- CuAsO4 (I41md), (110) surface, 6.7 Å film: SevenNet-l3i5+D3(BJ) (machine-learned potential) surface energy σ 0.69 J/m²
- ZnLi₂Si (110) surface (No. 216), 4.2 Å thick film: SevenNet-l3i5 (machine-learned potential) surface energy σ 0.45 J/m²
- CdAg₂SiS₃Te (010) surface (No. 8), 7.9 Å thick film: r2SCAN+SOC (remark: doubtful: it includes the strain energy of another functional's geometry) surface energy σ 0.35 J/m²
- Cu3Au-type InPt₃ (111) surface, 4.6 Å thick film: DFT (r2SCAN) surface energy σ 1.49 J/m²
- NiRh₅ (110) surface (No. 123), 5.7 Å thick film: hybrid DFT (HSE06) (remark: doubtful: it includes the strain energy of another functional's geometry) surface energy σ 2.58 J/m²
- Co₈Mn (001) surface (No. 139), 3.5 Å thick film: DFT (r2SCAN) surface energy σ 2.34 J/m²
- SnInZn (110) surface (No. 216), 4.6 Å thick film: MACE-MPA-0 (machine-learned potential) surface energy σ 0.41 J/m²
- CaAs₂ (001) surface (No. 62), 15.5 Å thick film: DFT-PBEsol surface energy σ 0.75 J/m²
- IrMnLiO₆ (11-20) surface (No. 149), 10.0 Å thick film: r2SCAN+rVV10 (remark: doubtful: it includes the strain energy of another functional's geometry) surface energy σ 0.58 J/m²
- IrAsTe (001) surface (No. 198), 12.3 Å thick film: mBEEF (remark: doubtful: it includes the strain energy of another functional's geometry) surface energy σ 1.11 J/m²
- Au₁₂Ge (001) surface (No. 204), 11.5 Å thick film: DFT-PBEsol surface energy σ 1.02 J/m²
- HgPdCs₂Cl₆ (100) surface (No. 139), 7.4 Å thick film: optB88-vdW (remark: doubtful: it includes the strain energy of another functional's geometry) surface energy σ 0.30 J/m²